Simulation summary

[DD-r²SCAN] HfSiO4 (I41/amd), B on Si's site next to a vacancy of O, in its lowest form at each charge (remark: not checked against measurements): charge-state transition level (1+/2+) referenced to the VBM = 0.83 eV, ∂(ε(+2/+1) − E_VBM)/∂P = -21 meV/GPa, ∂(E_CBM − ε(+2/+1))/∂P = 45 meV/GPa
[r²SCAN with HSE06 band edges] α-quartz SiO2 (P3221), Pt on Si's site (remark: spin-orbit coupling matters here, and is left out; less sure for a partly filled d or f shell; the host's gap may be too narrow): charge-state transition level (0/1+) referenced to the VBM = 1.71 eV, charge-state transition level (0/1+) under the CBM = 6.08 eV, charge-state transition level (1-/0) referenced to the VBM = 3.72 eV, charge-state transition level (1-/0) under the CBM = 4.07 eV, charge-state transition level (2-/1-) referenced to the VBM = 5.51 eV, charge-state transition level (2-/1-) under the CBM = 2.28 eV
[rev-vdW-DF2] V_Mo vacancy in freestanding 1L-MoS2 (2H phase) at biaxial strain ε = +4% (tensile) (remark: such values missed their lab check): charge-state transition level (0/1+) referenced to the VBM = -0.31 eV, charge-state transition level (0/1+) under the CBM = 1.22 eV, defect level ε(+1/0) with respect to the vacuum level = -6.25 eV, charge-state transition level (1-/0) referenced to the VBM = 0.40 eV, charge-state transition level (1-/0) under the CBM = 0.50 eV, defect level ε(0/-1) with respect to the vacuum level = -5.54 eV
[HSE06] monoclinic HfO2 (P21/c), interstitial H next to interstitial O, in its lowest form at each charge (remark: the pair may not be bound; not checked against measurements): charge-state transition level (1+/2+) referenced to the VBM = 0.59 eV, ∂(ε(+2/+1) − E_VBM)/∂P = -33 meV/GPa, ∂(E_CBM − ε(+2/+1))/∂P = 33 meV/GPa
[r²SCAN with HSE06 band edges] C-type Y2O3, interstitial Ti atom (Ti_i) (remark: a lower state may be missing; less sure for a partly filled d or f shell; an unsure finite-size correction; the host's gap may be too narrow): charge-state transition level (3+/4+) referenced to the VBM = 2.57 eV, charge-state transition level (3+/4+) under the CBM = 3.08 eV, charge-state transition level (2+/3+) referenced to the VBM = 2.94 eV, charge-state transition level (2+/3+) under the CBM = 2.71 eV
[r²SCAN+rVV10 on r²SCAN geometries] an extra Cu atom in amorphous Zn2SiO4, mean over cells' lowest sites (remark: not checked against measurements; a learned potential made the glass): charge-state transition level (1+/2+) referenced to the VBM = 1.14 eV
[DD-RSH-CAM] 3C-SiC (F-43m), B incorporated on the C sublattice (B_C) (remark: a lower state may be missing; this method missed its lab check): charge-state transition level (0/1+) referenced to the VBM = 0.36 eV, charge-state transition level (0/1+) under the CBM = 2.08 eV, charge-state transition level (1-/0) referenced to the VBM = 0.85 eV, charge-state transition level (1-/0) under the CBM = 1.60 eV; vs observed: SiC (3C, F-43m): defect level above the valence band = 0.735 eV (for B, 300 K, acceptor), defect level above the valence band = 735 meV (for B, acceptor, cubic site, photoluminescence)
[HSE06] rock salt MgO, Sn incorporated on the Mg sublattice (Sn_Mg), minimum-energy configuration at every charge state (remark: not checked against measurements): charge-state transition level (0/2+) referenced to the VBM = 4.49 eV, ∂(ε(+2/0) − E_VBM)/∂P = 28 meV/GPa, ∂(E_CBM − ε(+2/0))/∂P = 36 meV/GPa